Calculated properties

The recoil ejection of SiF2(OH) from the surface of SiO2 (α-cristobalite) (101) having 4.9 F per nm², with HF added at 3.7 per nm² (kick along the outward normal to the group SiF2(OH) as a whole, which has 1 Si-O bond to the surface and whose Si lies 1.03 Å below the highest atom, 1.63 nm² cell at 0 K, one trajectory after a recoil of 13.49 eV) was studied in r2SCAN molecular dynamics, where its kinetic energy of SiF2(OH) along the surface normal at t = 10.3 fs equals 11.27 eV, its kinetic energy of SiF2(OH) along the surface normal at t = 20.8 fs equals 8.63 eV, its kinetic energy of SiF2(OH) along the surface normal at t = 32.06 fs equals 6.29 eV, its kinetic energy of SiF2(OH) along the surface normal at t = 46.43 fs equals 3.96 eV, its kinetic energy of SiF2(OH) along the surface normal at t = 65.93 fs equals 2.05 eV and its kinetic energy of SiF2(OH) along the surface normal at t = 91.43 fs equals 1.20 eV.